Simulation summary

1. gas-phase dissociation AgCl(CNMe) → Ag(CNMe) + Cl, CNMe: methyl isocyanide: ωB97M-V//ωB97X-D3(BJ) (remark: not checked against measurements) bond dissociation energy at 0 K 4.62 eV
2. SiMe3Cl adsorbed on a free monolayer of WSe2, coverage 0.66 per nm², intact: r²SCAN+rVV10 E_def(surface) 0.00 eV, deformation energy of the adsorbate 0.00 eV, interaction energy of adsorbate and substrate frozen in their adsorbed geometries -0.37 eV, nonlocal dispersion component of E_ads -0.29 eV
3. clean Si(001)-2×1 with rebonded SB steps, reaction BH3(g) → BH2* + H* (dissociative adsorption) at two neighbouring rebonded atoms at a step's foot (bare Si and bare Si), 4.73 nm² cell: HSE06-D3(BJ)//r²SCAN+rVV10 (remark: not checked against measurements; other bonds change too; the steps were kept buckled, though a level form with spins is lower in some methods) precursor-state adsorption energy before reaction (negative = bound) -1.57 eV
4. gaseous Si(NEtMe)(OMe)2, name: (ethylmethylamido)dimethoxosilicon: ωB97M-V//ωB97X-D3(BJ) (remark: not checked against measurements) vertical IE 7.01 eV, adiabatic ionisation potential (AIP) 5.45 eV, VEA 0.47 eV, electron affinity (adiabatic) 1.40 eV, VDE of the anion 2.19 eV
5. elementary step Cu(CH3CH(CH2)CH3)* ⟶ Cu* + CH3CH(CH2)CH3* on Al-terminated θ-phase CuAl2(001): harmonic transition-state theory on optB88-vdW//rev-vdW-DF2 (remark: the same calculation in rev-vdW-DF2 missed its lab check on barriers) log₁₀ of the forward rate constant k_f (s⁻¹) at 200 °C 8.4, log₁₀ of the forward rate constant k_f (s⁻¹) at 300 °C 9.1, log₁₀ of the forward rate constant k_f (s⁻¹) at 400 °C 9.6
6. Ru(0001) with adsorbed SiF4: detailed balance with unit sticking on rev-vdW-DF2 (remark: this method missed its lab check on binding energies) log10 of the rate constant for desorption in s⁻¹ at 200 °C 13.0, log10 of the rate constant for desorption in s⁻¹ at 300 °C 13.2, log10 of the rate constant for desorption in s⁻¹ at 400 °C 13.3
7. gas-phase dissociative ionization e⁻ + Ti(NCO)(OMe)3 → Ti(NCO)(OMe)2⁺ + OCH3 + 2 e⁻: B2GP-PLYP-D3(BJ)//ωB97X-D3(BJ) (remark: not checked against measurements) thermodynamic threshold energy at 0 K 11.22 eV
8. Li2IrIn (space group F-43m), r2SCAN structure: LAK + Boltzmann transport with a constant mean free path (remark: the same calculation in r2SCAN missed its lab check; the mean Hall coefficient's sign depends on the scattering that is assumed) ordinary Hall effect (OHE) coefficient at 295 K (weak field, negative for electrons) -0.568 ×10⁻¹⁰ m³/C
9. Al2O3 on (0001) Al0.25Ga0.75N, O atom (bonded to 3 Al at 1.75 to 1.89 Å; 5.3 Å from the defect's centre; 3.4 Å into the amorphous Al2O3 from the interface at the Ga face (0001) of Al0.25Ga0.75N) at an O vacancy (charge +1; spin moment 1 μB; 4.8 Å into the amorphous Al2O3 from the interface at the Ga face (0001) of Al0.25Ga0.75N) in a stack: r²SCAN ΔSCF on HSE06 geometries (remark: atoms' shifts narrowly missed their lab check; one small model of the interface; the glass has partly ordered; the mean of any spin-split line; atoms move off their sites) O 1s core-level shift relative to the same atom in the defect-free structure 0.59 eV
10. amorphous In2O3 (a-In2O3), O atom (bonded to 3 In at 2.01 to 2.09 Å), defect-free, quenched sample 3: HSE06 on r²SCAN geometries (remark: such values missed their lab check; a learned potential made the glass) nuclear quadrupole coupling constant C_Q of ¹⁷O 5.06 MHz
11. [Fe(H2O)6]³⁺(aq) + Cl⁻(aq) ⇌ [FeCl(H2O)5]²⁺(aq) + H2O: r²SCAN-D4/SMD//B3LYP-D4 with 12 explicit outer waters (remark: the same calculation in ωB97M-V/SMD missed its lab check; the method's mean absolute error on like measurements is 1.9 log units) log stability constant (log₁₀ K) at 25 °C 0.8
12. adsorbate-free monoclinic ZrO2(-111) surface, ordered monolayer of the thiol C2H6S (R-SH → RS* + H*, R = ethyl, H* on a surface anion): optB88-vdW on rev-vdW-DF2 geometries (remark: not checked against measurements; a small difference, which magnifies errors; at one density or more, protons moved, so the layer isn't quite the equation's product) energy change per molecule added on taking the packing density from 2.25 to 4.51 per nm² (negative if energy is released) -1.0 eV